First-principles data

We ran TPSS on In3 O6 Sc1 in R32 (50% unlike-species pairs, R32 ordering) (remark: doubtful) and found that its harmonic mean of the directional hole effective masses is 2.020 m_e. We ran r2SCAN on zinc blende beryllium sulfide in F4̄3m and found that its harmonic mean of the directional hole effective masses is 0.467 m_e. We ran rSCAN on Hf2 Pt2 S7 Se1 in Cm and found that its harmonic mean of the directional hole effective masses is 1.087 m_e. We ran PBE on Cd1 Hg1 S2 in R3m (in the unit cell of MgHgS₂) (remark: doubtful: the gap is so narrow that the bands may be inverted) and found that its harmonic mean of the directional hole effective masses is 0.095 m_e. We ran LDA on Hg2ZnTe3 in C2 (+2% biaxial strain in the (001) plane, other dimensions held) (remark: doubtful) and found that its harmonic mean of the directional hole effective masses is 0.536 m_e. We ran AM05 on matlockite (PbFCl) in P4/nmm (at 4 GPa) and found that its harmonic mean of the directional hole effective masses is 0.830 m_e. When vanadyl arsenate in P1̄ is calculated with vdW-DF2 (remark: doubtful), the harmonic mean of the directional hole effective masses is 7.274 m_e. When In1 N3 Sc1 Y1 in C2/m (under 4 GPa) is calculated with WC (remark: doubtful), the harmonic mean of the directional hole effective masses is 0.577 m_e. When Pb4 S1 Se1 Te2 in Pm (under 0.5 GPa) is calculated with PBEsol, the harmonic mean of the directional hole effective masses is 0.344 m_e. When orthorhombic zinc germanium nitride is calculated with revPBE, the harmonic mean of the directional hole effective masses is 0.484 m_e. We ran PBE on Ge3 O8 Zr1 in C222 (remark: doubtful) and found that its harmonic mean of the directional hole effective masses is 2.872 m_e. We ran PBEsol on Mo2 S1 Se7 W2 in Cm and found that its harmonic mean of the directional hole effective masses is 0.854 m_e. When F14 Ge1 Si1 Tl6 in Cmmm (+1.2% (100) biaxial strain) is calculated with PBEsol (remark: doubtful), the harmonic mean of the directional hole effective masses is 1.167 m_e. We ran PBE on LiFeHf2O6 in R3 (remark: doubtful) and found that its harmonic mean of the directional hole effective masses is 3.405 m_e. We ran vdW-DF-cx on As1 Ca3 Sb1 in Pmm2 (+2% (001) biaxial strain) (remark: doubtful) and found that its harmonic mean of the directional hole effective masses is 0.710 m_e. When C2 Hf1 Si1 in R3m (+3% (0001) biaxial strain) is calculated with PBEsol (remark: doubtful), the harmonic mean of the directional hole effective masses is 2.685 m_e and the E_strained − E_unstrained is 23.30 meV/atom. We ran PBEsol on WMoS2Se2 in P-6m2 and found that its harmonic mean of the directional hole effective masses is 0.716 m_e. We ran vdW-DF-cx on Mg2CdZn3O6 in Cm (-0.75% uniaxial strain along [001]) and found that its harmonic mean of the directional hole effective masses is 0.733 m_e, its E_strained − E_unstrained is 0.206 meV/atom and its stress along the uniaxial loading direction (positive for tension) is -0.666 GPa. When Al1 Ga1 Sb2 in P3m1 (ε_[112̄0] = -1.5%, uniaxial) is calculated with PBEsol (remark: doubtful: the gap is so narrow that the bands may be inverted), the harmonic mean of the directional hole effective masses is 0.079 m_e. When Pt1 S4 Sn1 in C2/m is calculated with LDA (remark: doubtful), the harmonic mean of the directional hole effective masses is 0.558 m_e. When B1 In1 N2 in R3m (under 10 GPa) is calculated with AM05, the harmonic mean of the directional hole effective masses is 0.384 m_e. When orthorhombic calcium chloride in Pnnm is calculated with PBEsol, the harmonic mean of the directional hole effective masses is 3.198 m_e. We ran PBE on In1 K1 Se2 in I4̄2d (-2% (001) biaxial strain) and found that its harmonic mean of the directional hole effective masses is 0.729 m_e, its E_strained − E_unstrained is 2.627 meV/atom and its ⟨σ_∥⟩ (tension positive) is -0.583 GPa. When Hf1 O6 Sr2 Zr1 in P4mm is calculated with PBEsol (remark: doubtful), the harmonic mean of the directional hole effective masses is 1.347 m_e. When wurtzite-derived magnesium germanium nitride (+3% (001) biaxial strain, out-of-plane dimension fixed) is calculated with vdW-DF-cx, the harmonic mean of the directional hole effective masses is 0.518 m_e. We ran GFN1-xTB (tight binding) on Mo1 Se8 W3 in Pmm2 (-0.75% (010) biaxial strain) and found that its harmonic mean of the directional hole effective masses is 0.824 m_e, its E_strained − E_unstrained is 1.225 meV/atom and its ⟨σ_∥⟩ (tension positive) is -1.426 GPa. When Al1 Ga1 In2 O6 in P6̄m2 (+4.5% shear deformation between [0001] and [112̄0]) is calculated with PBE (remark: doubtful), the harmonic mean of the directional hole effective masses is 1.838 m_e. We ran PBE on Ba1 O6 Pb1 Sr1 Zr1 in Pmm2 (remark: doubtful) and found that its harmonic mean of the directional hole effective masses is 1.362 m_e. When Mg1 Te4 Zn3 in Cm is calculated with PBE, the harmonic mean of the directional hole effective masses is 0.258 m_e. We ran PBEsol on aluminum niobate in P4̄m2 (remark: doubtful) and found that its harmonic mean of the directional hole effective masses is 1.026 m_e. We ran LDA on As1 Ca1 O6 V1 in Cm (+1% (001) biaxial strain) (remark: doubtful) and found that its harmonic mean of the directional hole effective masses is 7.008 m_e. When yttrium tantalate in P4̄m2 is calculated with PW91 (remark: doubtful), the harmonic mean of the directional hole effective masses is 1.363 m_e.